According to first-order quasi-harmonic phonons in HSE06 (with r2SCAN's k-mesh correction), CdMg23Sr6 (Fm-3m, no. 225) has a degree of cancellation of the positive part of the thermal expansion by negative-γ phonon modes at 300 K with the HSE06 hybrid functional of 8 %.